r²SCAN+rVV10 gives LaSc₂NbS₆ (P2₁/c) a calculated band gap of 0.52 eV. derived from G₀W₀@HSE06 predicts that Na₁₃Sn₄TcO₁₈ (C2) (start: HSE06) has a widening of HSE06's gap by G0W0 of 1.35 eV.